Computed values

## film of hexagonal WC(11-20) on α-BiTaO4(010)
r2SCAN+rVV10 results
remark: this method failed a lab check: work of separation
separation work: 2.09 J/m²

## film of X1-La2SiO5(010) on tetragonal CdZnTe2(100) [zincblende (110)]
r2SCAN+rVV10 results
separation work: 0.82 J/m²
minimum atom–atom distance between film and substrate: 2.24 Å
interface dipole potential step ΔV: -1.88 eV

## film of CsCl-type PrHg(110) on rhombohedral NiS(02-21)
r2SCAN+rVV10 results
separation work: 2.52 J/m²
minimum atom–atom distance between film and substrate: 2.60 Å
contact potential: -2.02 eV

## film of monoclinic AlNbO4(001) on hexagonal ZnO(10-10)
r2SCAN+rVV10 results
separation work: 1.11 J/m²
minimum atom–atom distance between film and substrate: 1.87 Å
interface dipole potential step ΔV: -0.43 eV

## film of tetragonal InGaP2(100) [zincblende (110)] on tetragonal CuInSe2(110)
r2SCAN+rVV10 results
separation work: 1.43 J/m²
d_min across the interface: 2.23 Å
interfacial dipole shift: 0.09 eV

## P63mc ZnO(10-10) on I-42m Zr3GeO8(001)
r2SCAN+rVV10 results
separation work: 1.39 J/m²
minimum atom–atom distance between film and substrate: 1.95 Å
interface dipole potential step ΔV: -0.68 eV

## film of monoclinic NbAs2(001) on cubic ScPd3(111)
r2SCAN+rVV10 results
separation work: 3.22 J/m²
minimum atom–atom distance between film and substrate: 2.45 Å
contact potential: -0.51 eV

## film of tetragonal Ta5Si3(110) on loellingite FeAs2(010)
r2SCAN+rVV10 results
remark: this method failed a lab check: work of separation
separation work: 2.98 J/m²